DFT results

Q: What does r2SCAN give for Na4RaP2 (R-3m) (-1% uniaxial strain along [1-100])?
A: The strain-induced change in total energy is 0.532 meV/atom and the stress along the uniaxial loading direction (positive for tension) is -0.630 GPa.

Task: estimate the Stillinger-Weber (force field) result for Hg5Se2Te3 (R3m) (+0.75% uniaxial strain along [1-100]).
Answer: strain-induced change in total energy 0.249 meV/atom and stress along the uniaxial loading direction (positive for tension) 0.321 GPa

Q: What does optPBE-vdW give for cubic calcium metasilicate perovskite (+4.5% (110) biaxial strain)?
A: The strain-induced change in total energy is 53.51 meV/atom and the direction-averaged in-plane stress σ_ip (positive for tension) is 18.99 GPa.

Task: estimate the r2SCAN+D3(BJ) result for cinnabar (HgS) (P3221) (+0.75% shear strain between [0001] and [1-100]).
Answer: strain-induced change in total energy 0.080 meV/atom and τ 0.141 GPa

Q: What does PBEsol give for orthorhombic Al₂NP (Pmc2₁, #26) ((010) biaxial strain, ε_∥ = -3%, ε_⊥ = 0)?
A: The strain-induced change in total energy is 26.36 meV/atom and the direction-averaged in-plane stress σ_ip (positive for tension) is -10.02 GPa.

Task: estimate the LDA result for wurtzite indium(III) nitride (+1.5% [11̄00]/[0001] shear strain).
Answer: strain-induced change in total energy 0.520 meV/atom and τ 0.735 GPa

Task: estimate the Vashishta (force field) result for wurtzite indium(III) phosphide (P6₃mc, #186) (-1.6% uniaxial strain parallel to [112̄0]).
Answer: strain-induced change in total energy 1.688 meV/atom and stress along the uniaxial loading direction (positive for tension) -1.298 GPa

Task: estimate the PBEsol result for MgCdSe2 (P-4m2) (-1.2% biaxial strain in the (001) plane).
Answer: strain-induced change in total energy 1.090 meV/atom and direction-averaged in-plane stress σ_ip (positive for tension) -0.522 GPa

Q: What does PET-OMat-S (machine-learned potential) give for orthorhombic Mn₆V₃NbTa₂ (Cmmm, #65) (+2% (010) biaxial strain)?
A: The strain-induced change in total energy is 10.61 meV/atom and the direction-averaged in-plane stress σ_ip (positive for tension) is 6.274 GPa.

Q: What does rigid-ion Morse (force field) give for CaSnO3 (R-3) (+1% biaxial strain in the (0001) plane)?
A: The strain-induced change in total energy is 2.263 meV/atom and the direction-averaged in-plane stress σ_ip (positive for tension) is 2.683 GPa.

Task: estimate the r2SCAN result for trigonal GaBAs₂ (P3m1, #156) (+1.2% (0001) biaxial strain).
Answer: strain-induced change in total energy 3.527 meV/atom and direction-averaged in-plane stress σ_ip (positive for tension) 2.551 GPa

Task: estimate the PBEsol result for ScAlN2 (R3m) (+3% biaxial strain in the (0001) plane, other dimensions held).
Answer: strain-induced change in total energy 24.76 meV/atom and direction-averaged in-plane stress σ_ip (positive for tension) 10.24 GPa

Task: estimate the r2SCAN result for monoclinic Ta₂ScLaO₈ (C2, #5) ((100) biaxial strain, ε_∥ = -3%, ε_⊥ = 0).
Answer: strain-induced change in total energy 28.91 meV/atom and direction-averaged in-plane stress σ_ip (positive for tension) -13.31 GPa

Q: What does PET-OMat-S+D3(BJ) (machine-learned potential) give for rhombohedral Cd₃Mg₂S₃Te₂ (R3m, #160) (+1.6% uniaxial strain parallel to [112̄0])?
A: The strain-induced change in total energy is 0.848 meV/atom and the stress along the uniaxial loading direction (positive for tension) is 0.626 GPa.

Q: What does r2SCAN give for In7As2Sb5 (R3m) (+0.75% uniaxial strain along [11-20])?
A: The strain-induced change in total energy is 0.315 meV/atom and the stress along the uniaxial loading direction (positive for tension) is 0.429 GPa.

Task: estimate the r2SCAN result for coesite (SiO2) (C2/c) (+2.4% biaxial strain in the (100) plane).
Answer: strain-induced change in total energy 8.805 meV/atom and direction-averaged in-plane stress σ_ip (positive for tension) 4.950 GPa